DFT results

formula  symmetry  case  functional  remark  result
Ga in place of one Cu atom in the top plane of the Cu(110) surface  -  -  r²SCAN+rVV10 on rescaled rev-vdW-DF2 geometries  the same calculation in rev-vdW-DF2 missed its lab check on pure metals  formation energy of substitutional Ga at the Cu site relative to GaH₃(g) − 3/2 H₂(g) and Cu(s) -2.44 eV; E_seg (vs. equivalent site 3.7 Å deep, negative when this site is preferred) -0.49 eV
CH₂CH(C)O(ads) → CH₂CHO(ads) + C(ads) on Mo(321)  -  -  optB88-vdW//rev-vdW-DF2  the same calculation in rev-vdW-DF2 missed its lab check  activation energy from the adsorbed reactant 0.58 eV
decomposition of Pt(PF₃)* to Pt* + PF₃* over silicon-terminated PtSi(011) (indexed with b < a < c)  -  -  r²SCAN+rVV10//rev-vdW-DF2  the same calculation in rev-vdW-DF2 missed its lab check  activation energy from the adsorbed reactant 1.87 eV
bulk Ru  P63/mmc  etch reaction Ru(s) + HCOOH(g) → Ru(HCOO)(g) + 0.5 H2(g)  RPBE//r²SCAN+rVV10  only r2SCAN+rVV10 has a lab check's verdict  energy change of the overall reaction per etched atom 5.11 eV
amorphous InGaZnO₄ generated with a cooling rate of 270 K/ps  -  H atom (neighbours In at 1.79 Å (which has 5 O); nearest O at 2.74 and 2.76 Å) at an O vacancy holding two H (charge 0; as two H on metals; the missing O was bonded to 2 In, 1 Ga and 1 Zn; nearest metals Ga at 1.8 Å, In at 2.2 Å, In at 2.3 Å, Zn at 2.3 Å and In at 3.6 Å)  r²SCAN  such values missed their lab check, which had only other elements; a learned potential made the glass  ²H quadrupole coupling C_Q (eQV_zz/h) 0.053 MHz; asymmetry parameter η of the electric field gradient tensor 0.10
3C-SiC (F-43m) with P on 1.56% of the Si sites (7.6×10²⁰ cm⁻³)  -  periodic array of neutral dopants, at the undoped r2SCAN lattice, no spin-orbit coupling  HSE06 on r²SCAN geometries  this method missed its lab check  theoretical ΔEg on doping (host-like band edges) -0.040 eV
electron-induced breakup of a free V(NH₂) molecule into atomic vanadium, the NH₂⁺ cation and 2 outgoing electrons  -  -  CCSD(T)//ωB97X-D3(BJ)  not checked against measurements; a ground state's spin is unsure  thermochemical onset at 0 K 14.49 eV
interstitial B in a stack of monoclinic HfO₂(001) sandwiched between Ti₃AlC(001) electrodes  -  at interface 1, within the outer electrode plane, coverage 7.5×10¹³ cm⁻²  r²SCAN  one site in one model  B–Al bond length, the shortest bond of the B atom 2.12 angstrom; Bader charge of the B atom -2.64 e
zinc-blende InP  F-43m  P on In's site, charge 0, atom: P with 3 P at 2.24 Å, part of the defect  PBEsol ΔSCF on r²SCAN geometries  such values missed their lab check, which had only other elements; one k-point can split like atoms by about 0.3 eV  ΔBE(P 2p) vs. defect-free bulk 1.52 eV
isolated neutral Co–Tl atom pair  -  lowest state found, referenced to the free atoms  scalar-relativistic ωB97M-V  not checked against measurements; lacks spin-orbit coupling, which matters here  interaction energy at a separation of 1.6 Å 13.94 eV; interaction energy at a separation of 1.8 Å 5.250 eV; interaction energy at a separation of 2 Å 1.339 eV; interaction energy at a separation of 2.2 Å -0.384 eV; interaction energy at a separation of 2.4 Å -1.071 eV
Al2O3  -  recoiling O atom, corundum structure, bonded to 4 Al, 190-atom cell at 0 K, kicked about 3° off the line of one of its bonds, away from that neighbour, 45° from pointing at a bonded neighbour, 60° from the c axis, on a line that passes 1.0 Å from the O atom 4.5 Å ahead, one trajectory after a recoil of 35.7 eV  r²SCAN molecular dynamics  -  t(E_pot,max) 44.2 fs; distance of the primary knock-on atom (PKA) from its initial position when the potential energy is highest 4.92 angstrom; shortest Al-Al interatomic distance in the supercell during the trajectory 2.30 angstrom; minimum Al–O distance reached in the cell 1.45 angstrom; shortest O-O interatomic distance in the supercell during the trajectory 1.28 angstrom
AlSb  F-43m, No. 216  substitutional N on the Sb site at the (111) intrinsic stacking fault, net charge 0 e  r²SCAN (VASP)  not checked against measurements  E_seg at the site nearest the fault plane, negative for binding 0.022 eV; E_seg at the most stable site near the fault, negative for binding 0.015 eV; change in the fault energy per 1% of sites (of the Sb sites, estimated for a dilute random solution) -1.2 mJ/m²